First-principles data

HISS run on GaN, Ga_N defect, μ_tot(q = +2) = 2 μB, μ_tot(q = +1) = 3 μB finished: mass-weighted displacement ΔQ between the charge states (+2/+1) = 2.89 amu^½ Å, largest displacement of an atom between the charge states (+2/+1) = 0.29 Å
DFT-HSE06 run on cubic SrTiO3 (Pm-3m), interstitial W (remark: a lower state may be missing; an unsure finite-size correction; this method missed its lab check on levels) finished: emission width at 300 K (hole capture at charge +5) = 0.64 eV
DFT-r2SCAN run on In-Ga-O in the amorphous phase (In:Ga at. ratio 1:1), In atom (bonded to 6 O; 2.74 Å from the defect) at interstitial H (charge +1; as a hydroxyl; nearest metals In at 2.6 Å, In at 2.7 Å, In at 2.7 Å, In at 3.0 Å and Ga at 3.0 Å) (remark: not checked against measurements; a learned potential made the glass; includes a lasting rearrangement of the glass; without the cell's charged background, about 0.2 eV higher per unit of positive charge; with the core hole its sign may differ) finished: initial-state In 1s binding-energy shift (relative to its element's mean in the defect-free film) = 0.14 eV, initial-state In 1s binding-energy shift (relative to the same atom without the defect) = -0.04 eV
r2SCAN+rVV10//rev-vdW-DF2 run on the reaction 4/3 AlH3(N(CH3)3)(g) + IrCl(CO)3(g) → IrAl(s) + 1/3 AlCl3(g) + 4/3 N(CH3)3(g) + 3 CO(g) + 2 H2(g) (remark: this method missed its lab check, putting depositions too far uphill) finished: electronic reaction energy = -1.01 eV, reaction free energy with each gas at 1 bar (200 °C) = -3.85 eV, reaction free energy with each gas at 1 bar (300 °C) = -4.38 eV, reaction free energy with each gas at 1 bar (400 °C) = -4.92 eV
r2SCAN+rVV10 run on amorphous Si28B6P4O75 (BPSG, 3 B : 2 P : 14 Si), reaction B-O + H2O → B-OH + H-O of one molecule with one B-O bond, lowest among the bonds of this kind examined (remark: barely checked against measurements; the glass is a bond-switching model; probably about 0.2 eV too low, to judge by coupled cluster on molecules) finished: transition-state energy (relative to the free gas and the empty glass) = 0.24 eV
PBEsol on r2SCAN geometries run on Al3Sc (Pm-3m), Mg_Al defect, rich limits from the elemental reference phases or the onset of spontaneous vacancy formation, neglecting secondary compound phases (remark: not checked against measurements) finished: solution energy (Al-rich, Mg from bulk Mg) = 0.50 eV, solution energy (Sc-rich, Mg from bulk Mg) = -0.13 eV
optB88-vdW//r2SCAN+rVV10 run on Si(100)-(2×1), with one H on each dimer atom, reaction Si-H* + SiCl4 → Si-SiCl3* + HCl, 1.18 nm² cell (remark: r2SCAN+rVV10 missed its lab check on barriers; other bonds change too) finished: activation barrier (from the adsorbed state) = 1.88 eV, transition-state energy (relative to the separated reactants) = 1.46 eV, largest barrier from a minimum on the path itself = 2.00 eV
r2SCAN ΔSCF on r2SCAN+rVV10 geometries run on bare monoclinic-phase HfO2 (-111) substrate, surface Hf atom (bonded to 6 O, and to N of the adsorbate; 1.1 Å below the adsorbate-free surface's top heavy atom) beside intact adsorbed aniline, surface coverage 0.76 nm⁻² (remark: its lab check passed, but had no case like this; less sure for a transition metal in a compound) finished: core-level Hf 4f7/2 binding-energy shift (relative to the substrate's own line) = 0.16 eV, initial-state part of the Hf 4f7/2 shift (relative to the substrate's own line) = 0.14 eV, final-state (screening) part of the Hf 4f7/2 shift (relative to the substrate's own line) = 0.02 eV
optB88-vdW//r2SCAN+rVV10 run on amorphous Si3N4 surface with 4.3 NH2 nm⁻² and 4.3 NH nm⁻², reaction N-H* + GeH4 → N-GeH3* + H2, 1.16 nm² supercell (remark: r2SCAN+rVV10 missed its lab check on barriers; its edge-sharing tetrahedra may be unusually reactive; one patch of a glass that a learned potential made; the slab has a lower form) finished: activation barrier (from the adsorbed state) = 1.93 eV, transition-state energy (relative to the separated reactants) = 1.53 eV
r2SCAN+rVV10 run on ZrCl4 adsorbate on the clean (110) face of rutile-structured SnO2, molecular adsorption, coverage 0.78 nm⁻² (remark: partly dissociated, with a bond stretched by over 18%; at best metastable, as a reacted form is lower in r2SCAN+rVV10) finished: shortest bond from adsorbate Cl to surface Sn = 2.47 Å, shortest bond from adsorbate Zr to surface O = 2.11 Å, largest change in Zr-Cl bond length on adsorption = 0.427 Å
DFT-HSE06 run on F occupying the oxygen site in a-InGaZnO4 cooled from the melt at 270 K/ps, O site coordinated by one Ga (1.83 Å), one Zn (2.02 Å) and two In (2.14, 2.21 Å) in the pristine host, Fermi level at CBM, relative to ½F2 and ½O2 (remark: a learned potential made the glass; not checked against measurements; one site in one model) finished: formation energy (charge +1) = -0.13 eV
DFT-r2SCAN run on In-Zn-O in the amorphous phase (In:Zn at. ratio 1:5), O atom (bonded to 1 In and 3 Zn; 3.15 Å from the defect) at interstitial H (charge -1; as H on metal; nearest metals Zn at 1.6 Å, Zn at 1.7 Å, Zn at 2.4 Å, Zn at 2.6 Å and Zn at 3.1 Å) (remark: not checked against measurements; a learned potential made the glass; usually not the lowest form at this charge; without the cell's charged background, about 0.2 eV higher per unit of positive charge; with the core hole its sign may differ) finished: initial-state O 1s binding-energy shift (relative to its element's mean in the defect-free film) = 0.02 eV, initial-state O 1s binding-energy shift (relative to the same atom without the defect) = 0.30 eV
PBE0-D3(BJ)/SMD//B3LYP-D4 run on the aqueous cleavage of the Ge-O bond of Ge(OH)3-OSiH3 (a cluster model of SiGe's oxide) by NH2OH (by its O), 3 further explicit waters, etchant at 1 mol/L, associative path (remark: this method missed its lab check) finished: Gibbs energy barrier at 25 °C (largest rise from the reactants or any minimum reached first) = 58.5 kJ/mol, log10 of the Eyring rate per bond in s⁻¹ (25 °C, 1 mol/L of etchant) = 2.6
ωB97M-V/SMD//B3LYP-D4 run on second intermediate in the aqueous cleavage of the Si-N bond of Si(CH3)(NH2)2-NHSiH3 (a cluster model of SiCN) by water, 3 further explicit waters, in pure water, associative path; at this point: adduct finished: Si-N Wiberg bond order (bond to the leaving group) = 0.38, intrinsic atomic orbital charge on the central Si = 1.67 e, intrinsic atomic orbital charge on the leaving N = -0.94 e, Si-O Wiberg bond order (new bond) = 0.73
DFT-r2SCAN run on monoclinic (P21/c) HfO2 with Sr on 3.12% of the cation sites and compensating vacancies on 1.56% of the O sites, clamped to the polar phase's (111) plane at +2% biaxial strain, in its own lowest orientation, one quasi-random Hf31SrO63 cell (remark: not checked against measurements) finished: energy relative to the polar Pca21 film = -11.1 meV per formula unit
DFT-r2SCAN run on CaPtSi (P213), geometry optimized at the r²SCAN level finished: mean Fermi velocity = 6.24 ×10⁵ m/s
rev-vdW-DF2 run on reaction RuO(Cp)* → RuO* + (Cp)* on Ru(10-11) (remark: DFT didn't follow the whole path) finished: Ru-C distance in the transition state (breaking bond) = 2.16 Å, magnitude of the transition state's imaginary frequency (rigid slab) = 78 cm-1, net Bader charge on the adsorbate in the transition state = -0.66 e, zero-point correction to the forward barrier = -0.09 eV
r2SCAN-D4//ωB97X-D3(BJ) run on gaseous HfCp2, name: bis(cyclopentadienyl)hafnium (remark: the singlet is spin-contaminated, so the true gap is probably about twice this; a ground state's spin is unsure) finished: electronic energy of the singlet relative to the triplet = 0.11 eV
r2SCAN with HSE06 band edges run on Al7BN8 (Cm), interstitial Na, an ordered alloy (remark: a lower state may be missing; the carriers may be the host's own; a further charge may be stable) finished: highest stable charge = 1 e, lowest stable charge = 0.00 e
a collision-limit estimate on r2SCAN-D4//PBE0-D3(BJ) run on gas-phase reaction Si(tBu)(OMe)3 → Si(OMe)3 + tBu (remark: not checked against measurements) finished: log10 of an upper bound on the high-pressure rate constant in s⁻¹ (200 °C) = -14.9, log10 of an upper bound on the high-pressure rate constant in s⁻¹ (300 °C) = -8.8, log10 of an upper bound on the high-pressure rate constant in s⁻¹ (400 °C) = -4.5
rev-vdW-DF2 run on SiHBr adsorbed on Si-terminated C54-TiSi2(111) finished: shortest bond from adsorbate Si to surface Ti = 2.53 Å, shortest bond from adsorbate Si to surface Si = 2.53 Å, Si-H bond length within the adsorbate = 1.50 Å, Si-Br bond length within the adsorbate = 2.27 Å
HSE06 ΔSCF on r2SCAN geometries run on In-Ga-Zn oxide (amorphous, 2:2:1 metal atomic ratio), O atom (of a hydroxyl; neighbours Zn at 2.10 Å (which has 5 O), In at 2.23 Å (5 O), Ga at 2.30 Å (4 O); H at 0.970 Å; 0.97 Å from the defect) at interstitial H (charge -1; as a hydroxyl; nearest metals Zn at 2.5 Å, Ga at 2.5 Å, In at 2.7 Å, Ga at 2.8 Å and Ga at 2.8 Å) (remark: a learned potential made the glass; metals trap two of the electrons, and in HSE06 such forms are almost never as stable as charge +1; without the cell's charged background, about 0.2 eV higher per unit of positive charge) finished: core-level O 1s binding-energy shift (relative to its element's mean in the defect-free film) = 1.10 eV
PBE0-D3(BJ)//ωB97X-D3(BJ) run on the gas-phase ion-pair formation e⁻ + Hf(NEtMe)4 → Hf(NEtMe)3⁺ (rearranged) + NEtMe⁻ + e⁻ (remark: not checked against measurements) finished: thermochemical threshold energy at 0 K = 8.25 eV
r2SCAN on HSE06 geometries run on wurtzite AlN (P63mc), vacancy of N next to interstitial H, charge -1, spin 1/2, about C1 symmetry, nucleus: Al with 4 N at 1.87 to 1.89 Å, 3.08 Å from the atom with the most spin (remark: the isotropic part lacks core polarization) finished: isotropic ²⁷Al hyperfine coupling a = 22.0 MHz, axial ²⁷Al hyperfine coupling b (A∥ = a + 2b) = 1.84 MHz
r2SCAN+rVV10 on rev-vdW-DF2 geometries run on clean Ag(111) single-crystal surface, ordered monolayer of the thiol C12H10S (R-SH → RS* + ½ H2, R = biphenyl-4-yl), 2-molecule cell, 3.97 molecules/nm² (remark: this kind of calculation missed its lab check; without the metal adatoms that real thiolates bind; such changes were mostly too negative) finished: change in work function on coating = -0.54 eV
LAK on r2SCAN geometries run on In-Ga-Zn oxide (amorphous, 1:1:2 metal atomic ratio), Zn atom (bonded to 4 O; 3.02 Å from the defect) at an O vacancy (charge 0; the missing O was bonded to 2 In and 2 Zn; nearest metals Zn at 1.7 Å, In at 2.2 Å, In at 2.6 Å, Zn at 3.0 Å and Ga at 3.1 Å) (remark: such values missed their lab check; a learned potential made the glass) finished: quadrupole coupling C_Q of ⁶⁷Zn = 24.5 MHz
HSE06 ΔSCF on r2SCAN geometries run on In-Ga-Zn oxide (amorphous, 5:1:6 metal atomic ratio), O atom (neighbours Zn at 1.89 Å (which has 4 O), Zn at 1.91 Å (4 O), Zn at 2.07 Å (3 O), In at 2.21 Å (7 O); 2.88 Å from the defect) at an O vacancy (charge 0; the missing O was bonded to 1 In and 3 Zn; nearest metals In at 1.5 Å, Zn at 1.5 Å, Zn at 2.4 Å, Zn at 2.9 Å and In at 3.5 Å) (remark: not checked against measurements; a learned potential made the glass; it may ionize in a larger cell) finished: core-level O 1s binding-energy shift (relative to its element's mean in the defect-free film) = 0.01 eV
r2SCAN on HSE06 geometries run on alpha-quartz SiO2 (P3221), (O_i–Zr_Si) defect complex, charge +2, spin 1, about C1 symmetry, nucleus: Zr with 5 O at 1.89 to 2.36 Å, part of the defect, 3.45 Å from the atom with the most spin (remark: the sign means little, as η is near 1) finished: quadrupole coupling eQVzz/h of ⁹¹Zr = 30.9 MHz
r2SCAN-D4//PBE0-D3(BJ) run on gas-phase reaction AsH2(tBu) + HF → AsH2F + isobutane (remark: not checked against measurements; the barrier from the reactants' complex may be much higher) finished: activation enthalpy at 298 K (one step, from separated reactants) = 202.8 kJ/mol
r2SCAN+rVV10 run on polar orthorhombic (Pca21) Hf0.5Zr0.5O2 with Si on 6.25% of the cation sites, (001) film at -3% biaxial strain, one quasi-random Hf15Zr15Si2O64 cell, uniform polarization reversal with the polar and spacer layers swapping roles (remark: this method missed its lab check; real films switch at far lower fields) finished: intrinsic coercive field from the path's steepest slope (forward) = 19.1 MV/cm, intrinsic coercive field from the path's steepest slope (backward) = 16.2 MV/cm
RPBE//rev-vdW-DF2 run on adsorption layer of NH on the molybdenum/nitrogen-terminated (001) facet of beta-phase Mo2N, surface cell area 1.08 nm² (remark: not checked against measurements; at best metastable in rev-vdW-DF2) finished: mean formation energy per adsorbate (14.8 per nm², against NH3(g) and H2(g)) = 0.93 eV
r2SCAN ΔSCF on r2SCAN+rVV10 geometries run on bare Rh(111), Ge atom (bonded to 3 Rh of the surface) of reacted GeCl4 (split into Ge (on Rh) and 4 × Cl (on Rh)), coverage 1.01 per nm² (remark: its lab check passed, but had no case like this; a 3p hole stands in for the 3d one; other products may be lower) finished: core-level Ge 3d5/2 binding energy (from the Fermi level, calibrated to one measured line) = 28.45 eV